Cs4RuO4 (I4/m, No. 87), (100) slab, 12.8 Å thick film by HSE (remark: not the ground state) → ionization potential 2.4 eV
ordered Zr0.5Ti0.5I2, neutral v_Zr center in a sheet, cell size N_atoms = 36 by r²SCAN → ionization potential 4.4 eV
TlAsSe3 (P21), (100) surface, 19.1 Å film by r²SCAN → ionization potential 4.9 eV
CaBiO2I (I4mm, No. 107), (100) slab, 4.0 Å thick film by r2SCAN+D3(BJ) → ionization potential 5.8 eV